Compound, Symmetry, Case, Method, Result, lab value
orthorhombic Zr3Fe, #62, -, PBEsol, volumetric mass density 7.07 g cm⁻³; energy above the lowest-energy combination of other phases 13 meV/atom; DOS(E_F) 0.98 per eV per atom, -
tetragonal Hg3GeP2Se2, #115, -, r2SCAN, volumetric mass density 7.19 g cm⁻³; energy above the lowest-energy combination of other phases 70 meV/atom; E_coh 2.21 eV/atom; DOS(E_F) 0.11 per eV per atom, -
monoclinic Ca5N3, #15, -, r2SCAN+rVV10, volumetric mass density 2.58 g cm⁻³; E_coh 4.07 eV/atom; DOS(E_F) 0.184 per eV per atom, -
rhombohedral Li14Cu12Te13, #146, -, r2SCAN+rVV10, volumetric mass density 5.73 g cm⁻³; E_coh 3.32 eV/atom, -
tetragonal Ca3Re5O20, #82, -, r2SCAN, volumetric mass density 5.63 g cm⁻³; E_coh 5.77 eV/atom; DOS(E_F) 0.283 per eV per atom, -
c-Zr3N4, -, -, r2SCAN, volumetric mass density 7.04 g cm⁻³; energy above the lowest-energy combination of other phases 61 meV/atom; E_coh 6.91 eV/atom, density 7.15 g/cm³ (cubic (c-Zr3N4))
tetragonal Ta2Ru3Hg2, #139, -, r2SCAN, volumetric mass density 14.60 g cm⁻³; energy above the lowest-energy combination of other phases 84 meV/atom; E_coh 5.29 eV/atom; DOS(E_F) 0.25 per eV per atom, -
monoclinic Pt2Bi5, #15, -, r2SCAN+rVV10, volumetric mass density 12.62 g cm⁻³; energy above the lowest-energy combination of other phases 53 meV/atom; E_coh 3.75 eV/atom; DOS(E_F) 0.45 per eV per atom, -
tetragonal Rb2PtH4, #136, -, r2SCAN, volumetric mass density 4.24 g cm⁻³; energy above the lowest-energy combination of other phases -39 meV/atom; E_coh 2.84 eV/atom, -
Lu2S3, Pbcn, -, r2SCAN+rVV10, volumetric mass density 6.56 g cm⁻³; E_coh 5.98 eV/atom, "Lu2S3 (corundum, R-3c): density 6.26 g/cm³"
MgZn2O3, Cmc21, -, r2SCAN, volumetric mass density 4.76 g cm⁻³; energy above the lowest-energy combination of other phases 33 meV/atom; E_coh 4.24 eV/atom, -
rhombohedral Cs3C14, #148, -, r2SCAN+rVV10, volumetric mass density 4.22 g cm⁻³; energy above the lowest-energy combination of other phases 50 meV/atom; E_coh 6.52 eV/atom; DOS(E_F) 0.33 per eV per atom, -
orthorhombic MgCdPtO4, #74, -, r2SCAN, volumetric mass density 7.74 g cm⁻³; energy above the lowest-energy combination of other phases -2 meV/atom; E_coh 4.35 eV/atom, -
monoclinic Li2Mg5In2O9, #8, -, r2SCAN+rVV10, volumetric mass density 4.78 g cm⁻³; energy above the lowest-energy combination of other phases 22 meV/atom; E_coh 4.95 eV/atom, -
trigonal Ta2N, #164, without spin polarization, r2SCAN, volumetric mass density 15.58 g cm⁻³; E_coh 7.81 eV/atom; DOS(E_F) 0.374 per eV per atom, "Ta2N (P63/mmc): cohesive energy 7.98 eV per atom (atomization enthalpy at 298 K, thermochemical cycle); Ta2N (hexagonal, P63/mmc): density 15.86 g/cm³ (theoretical density)"
hexagonal Re3Co, #194, -, r2SCAN, volumetric mass density 18.93 g cm⁻³; energy above the lowest-energy combination of other phases -9 meV/atom; E_coh 6.85 eV/atom; DOS(E_F) 0.68 per eV per atom, -
orthorhombic CaAl, #63, -, r2SCAN, volumetric mass density 2.03 g cm⁻³; energy above the lowest-energy combination of other phases 32 meV/atom; E_coh 3.10 eV/atom; DOS(E_F) 0.44 per eV per atom, -
trigonal AsTe3, #147, -, r2SCAN+rVV10, volumetric mass density 5.70 g cm⁻³; energy above the lowest-energy combination of other phases 122 meV/atom; E_coh 2.53 eV/atom, -
Gd3O(CO3)3(OH), R32, -, HSE06, volumetric mass density 5.67 g cm⁻³; energy above the lowest-energy combination of other phases 49 meV/atom, -
orthorhombic CsCuTiTe3, #63, -, r2SCAN+rVV10, volumetric mass density 5.75 g cm⁻³; energy above the lowest-energy combination of other phases 40 meV/atom; E_coh 3.71 eV/atom; DOS(E_F) 0.10 per eV per atom, -
cubic SbP3N6, #215, -, r2SCAN+rVV10, volumetric mass density 3.50 g cm⁻³; energy above the lowest-energy combination of other phases -18 meV/atom; E_coh 4.60 eV/atom, -
rhombohedral BaMn3Ti18O38, #148, -, r2SCAN+U, volumetric mass density 4.46 g cm⁻³; energy above the lowest-energy combination of other phases -1 meV/atom, -
tetragonal BaAu2O4, #88, -, r2SCAN, volumetric mass density 9.18 g cm⁻³; energy above the lowest-energy combination of other phases -226 meV/atom; E_coh 4.07 eV/atom, -
K2Hg3C22, Cmmm, -, r2SCAN, volumetric mass density 4.20 g cm⁻³; energy above the lowest-energy combination of other phases 37 meV/atom; E_coh 6.34 eV/atom; DOS(E_F) 0.19 per eV per atom, -
tetragonal TiWPd6, #123, -, r2SCAN, volumetric mass density 12.21 g cm⁻³; energy above the lowest-energy combination of other phases 62 meV/atom; E_coh 4.98 eV/atom; DOS(E_F) 0.48 per eV per atom, -
BiAl(AsO3)(BO3), P1, -, r2SCAN, volumetric mass density 4.73 g cm⁻³; energy above the lowest-energy combination of other phases 53 meV/atom; E_coh 5.30 eV/atom, -
rhombohedral AgNiAlBr6, #146, -, r2SCAN, volumetric mass density 4.63 g cm⁻³; energy above the lowest-energy combination of other phases 44 meV/atom; E_coh 3.00 eV/atom, -
RbK3Li12Nb16O32, P-3m1, -, r2SCAN, volumetric mass density 5.74 g cm⁻³; energy above the lowest-energy combination of other phases 23 meV/atom; E_coh 5.89 eV/atom, -
tetragonal BaMgCu, #129, -, r2SCAN, volumetric mass density 4.11 g cm⁻³; energy above the lowest-energy combination of other phases 79 meV/atom; E_coh 2.56 eV/atom; DOS(E_F) 0.81 per eV per atom, -
hexagonal W2Cr3Ga, #194, -, revTPSS, volumetric mass density 12.63 g cm⁻³; DOS(E_F) 0.64 per eV per atom, -
rhombohedral CsSc4Zr2N7, #166, -, r2SCAN, volumetric mass density 5.35 g cm⁻³; energy above the lowest-energy combination of other phases 32 meV/atom; E_coh 6.24 eV/atom, -
Ag3VTe4, P-43m, -, r2SCAN, volumetric mass density 5.59 g cm⁻³; energy above the lowest-energy combination of other phases 55 meV/atom; E_coh 3.00 eV/atom, -